First-principles data

formula; symmetry; functional; computed bandgap energy [eV]
B₂PAs; Cm; HLE17; 1.90